DFT results

Task: estimate the PBEsol result for AgCuGa (Cc, No. 9) (remark: without LO-TO splitting).
Answer: maximum zone-center phonon frequency (no LO-TO splitting) 209 cm⁻¹

Q: What does RPA@r²SCAN give for BeMg₂O₃ (Imm2, No. 44)?
A: The heat of formation is -2.9 eV per atom.

Task: estimate the r2SCAN result for Ni₂CuAl₃ (Cmmm, No. 65) (remark: without LO-TO splitting).
Answer: maximum zone-center phonon frequency (no LO-TO splitting) 350 cm⁻¹

Q: What does HSE06 give for B2 MnZn (fixed MnAl cell)?
A: The magnetization M is 2.0 μB/atom.

Q: What does PBEsol give for TaVW₂ (Imm2, No. 44)?
A: The lowest zone-centre optic mode frequency (negative when imaginary) is 146.4 cm⁻¹, the e-ph coupling constant is 0.330 and the mean free path of electrons at 300 K is 10.45 nm.

Task: estimate the PBEsol result for AlSb (P6₃/mmc, No. 194) (biaxially strained by +2% in the (0001) plane, cell otherwise fixed).
Answer: DOS near E_F (about ±0.2 eV) 0.400 states/eV per atom, average Fermi velocity 8.090 10⁵ m/s and average in-plane stress (σ_xx + σ_yy)/2 (tensile > 0) 2.636 GPa

Task: estimate the optB88-vdW result for YTiPdCu (F4̄3m, No. 216).
Answer: cell volume per atom 18 Å^3/atom

Q: What does MS2 give for HgSnS2 (P63mc)?
A: The m_e* is 0.27 m0.

Q: What does HSE06 give for WTaGeSi3 (Cm)?
A: The heat of formation is -0.3 eV per atom.

Q: What does mBEEF give for In2N (P63mc) (on the lattice of Sc2N)?
A: The DOS near E_F (about ±0.2 eV) is 0.215 states/eV per atom.

Task: estimate the r²SCAN+rVV10 result for SiGe3O8 (P2/m).
Answer: heat of formation -2.2 eV per atom

Task: estimate the LDA result for BaCaNi2Ru2Ge4 (C222).
Answer: cell volume per atom 18 Å^3/atom

Q: What does WC give for Ti₃V (Cmcm, No. 63) (remark: doubtful: it includes the strain energy of another functional's geometry)?
A: The heat of formation is 0.1 eV per atom.

Task: estimate the optPBE-vdW result for Ba₄AuZn (P4/mmm, No. 123).
Answer: DOS near E_F (about ±0.2 eV) 1.151 states/eV per atom

Task: estimate the MACE-MPA-0 (machine-learned potential) result for Ti₃InO (Cmmm, No. 65) (remark: without LO-TO splitting).
Answer: maximum zone-center phonon frequency (no LO-TO splitting) 483 cm⁻¹

Q: What does PET-OMAD-S (machine-learned potential) give for MgBe₃O₄ (P6₃mc, No. 186)?
A: The arithmetic mean of the Voigt and Reuss shear moduli is 89.37 GPa, the Hill-averaged Young's modulus is 229.6 GPa, the C11 is 277.3 GPa, the C12 is 128.1 GPa, the C13 is 115.0 GPa and the C33 is 332.7 GPa.

Task: estimate the r2SCAN result for Cd3Zn2Al (Cmmm).
Answer: cell volume per atom 19 Å^3/atom

Task: estimate the HSE12 result for CuNi3In4 (Im-3m).
Answer: DOS near E_F (about ±0.2 eV) 0.203 states/eV per atom

Q: What does rVV10 give for La₄Te₃SeCl₄ (Fmm2, No. 42)?
A: The heat of formation is -2.0 eV per atom.

Task: estimate the r2SCAN result for WPtAu (I4mm, No. 107).
Answer: cell volume per atom 16 Å^3/atom

Task: estimate the vdW-DF2 result for CrAu3 (Pm-3m).
Answer: DOS near E_F (about ±0.2 eV) 0.319 states/eV per atom, average Fermi velocity 8.101 10⁵ m/s, spin polarization around the Fermi energy -21.68 %, arithmetic mean of the Voigt and Reuss shear moduli 22.59 GPa, Hill-averaged Young's modulus 62.54 GPa and C11 111.0 GPa

Task: estimate the WC result for Mg₂YSi₂ (P4/mmm, No. 123) ((001)-plane biaxial strain: +1.6%).
Answer: DOS near E_F (about ±0.2 eV) 0.345 states/eV per atom, E(ε) − E(0) 4.627 meV/atom and average in-plane stress (σ_xx + σ_yy)/2 (tensile > 0) 2.433 GPa

Task: estimate the LDA result for ScAgCuIn (F4̄3m, No. 216) ((001)-plane biaxial strain: +1%).
Answer: DOS near E_F (about ±0.2 eV) 0.396 states/eV per atom and average Fermi velocity 5.902 10⁵ m/s

Q: What does WC give for CsAu₂RhCl₆ (R3̄, No. 148) (at 6 gigapascals)?
A: The calculated E_g^dir is 1.339 eV.